| Compound | Case | Functional | Remark | Result |
|---|---|---|---|---|
| Si on Ga's site with added H near the interface of Si3N4 on the polar faces of GaN | d = 5.9 Å into GaN, interface 1: Ga-polar GaN(0001)/Si$_{3}$N$_{4}$ | HSE06 | one site in one model; a metastable level; the passivant doesn't stay bonded at the defect; this method missed its lab check | E$_{t}$ − E$_{v}$ (+2/+1), GaN 2.81 eV; E$_{t}$ − E$_{v}$ (+1/0), GaN 2.05 eV |
| F on N's site with added H near the interface of Al2O3 on GaN(0001) | d = 4.7 Å into GaN, interface 1: Ga-polar GaN(0001)/Al$_{2}$O$_{3}$ | TASK | one site in one model; a metastable level in HSE06; its depth differs with its charge; the same calculation in HSE06 missed its lab check | E$_{t}$ − E$_{v}$ (+3/+2), GaN 2.37 eV |